First-principles data

When Co1 Pt2 Sc3 in P4/mmm (+0.75% (001) biaxial strain) is calculated with DFT-LDA, the N(E) within ~0.2 eV of EF is 0.681 states/eV per atom.
When Ru9Al in P-6m2 (on the lattice of Ru9Co) is calculated with DFT (PBEsol), the N(E) within ~0.2 eV of EF is 0.748 states/eV per atom.
When Ta2AlC MAX phase in P63/mmc (at 10 GPa) is calculated with r²SCAN+SOC, the N(E) within ~0.2 eV of EF is 0.302 states/eV per atom.
When N1 Zn6 in P-31m is calculated with HSE06 hybrid DFT, the N(E) within ~0.2 eV of EF is 0.194 states/eV per atom.
We ran r2SCAN meta-GGA on O2 Pd1 Zn1 in R-3m and found that its N(E) within ~0.2 eV of EF is 0.661 states/eV per atom and its average vF is 3.813 10⁵ m/s.
We ran vdW-DF-cx on Au4 Ca3 Sc1 in P4/mmm ((001) plane strained biaxially by -4.5%, remaining dimensions unchanged) and found that its N(E) within ~0.2 eV of EF is 0.650 states/eV per atom.
We ran LDA (VWN) on Cu1 In1 Pd1 Zr1 in F-43m (in the unit cell of TiPdCuIn) and found that its N(E) within ~0.2 eV of EF is 0.366 states/eV per atom and its average vF is 4.726 10⁵ m/s.
We ran DFT (PBEsol) on As2 Cr1 Mo1 in Pmc2_1 (at 4 GPa) and found that its N(E) within ~0.2 eV of EF is 0.808 states/eV per atom.